Computed values

ordered InP0.8As0.2 [I-4m2] | DFT (LDA) | volume: 25.4 Å³ per atom
BaRa3Pd2O6 [C2] | DFT (r2SCAN) | highest zone-centre vibration of the computed cell: 593.6 cm⁻¹
Nb4ZnC2P [P-6m2] | DFT-PBEsol (remark: without LO-TO splitting) | highest zone-center phonon: 638 cm⁻¹
Zr6CoSe2 [P-62m] | LDA (VWN) | density of states within about 0.2 eV of the Fermi level: 0.668 states/eV per atom
Ba2CaSr3F6 [C2/m] | DFT-PBEsol | formation energy: -2.86 eV per atom
Ta3AlB8 [P6/mmm] | MACE-MPA-0 (machine-learned potential) | volume: 9.1 Å³ per atom
CsLiGeF6 [P312], on the lattice of RbLiGeF6 | DFT-PBEsol (remark: without LO-TO splitting) | highest zone-center phonon: 600 cm⁻¹
V6WPt [I4/mmm] | r2SCAN-L | volume: 13.8 Å³ per atom
Mn2OsC6As6 [P-31m] | hybrid DFT (HSE06) | volume: 22.7 Å³ per atom
InGa6P7 [I-4m2] | GFN1-xTB (tight binding) | lowest optical phonon at the zone centre (negative if imaginary): 48.82 cm⁻¹
BaSr3Ni4Si4 [I4mm], at 2 GPa | DFT-PBEsol | density of states within about 0.4 eV of the Fermi level: 0.697 states/eV per atom
ordered Sc0.875Al0.125N [I4/mmm] | DFT-PBEsol | formation energy: -1.93 eV per atom
BaGa2Sn3 [P6/mmm] | HISS+SOC | computed band gap: 0.00 eV
cubic TiAl3 | HSE12s | volume: 15.4 Å³ per atom
BaSrSc2Se6 [Cm], on the lattice of BaSrSc2Te6 | DFT-PBEsol | lowest optical phonon at the zone centre (negative if imaginary): -56.01 cm⁻¹ | mean electronic relative permittivity: 6.142 | long-wavelength refractive index (mean over directions): 2.478
Co2CrTe4 [P-42m] | BEEF-vdW (remark: not the ground state; doubtful) | elastic constant C13: 7.97 GPa | elastic constant C33: 17.17 GPa | elastic constant C44: 4.41 GPa | largest spin moment on one atom: 1.174 μB | Poisson's ratio (Hill average): 0.294